[a collision-limit estimate on r2SCAN-D4//PBE0-D3(BJ)] gas-phase reaction BH2(NHMe) → BH2 + NHMe (remark: not checked against measurements): log10 of an upper bound on the high-pressure rate constant in s⁻¹ (200 °C) = -41.1, log10 of an upper bound on the high-pressure rate constant in s⁻¹ (300 °C) = -30.6, log10 of an upper bound on the high-pressure rate constant in s⁻¹ (400 °C) = -23.2